Computed values

PET-OMat-S (machine-learned potential) predicts that tetragonal Mn3GeTe4 (I-42m) (remark: not the ground state) has a lowest Γ-point phonon frequency excluding acoustic modes (imaginary reported as negative) of 50.99 cm-1.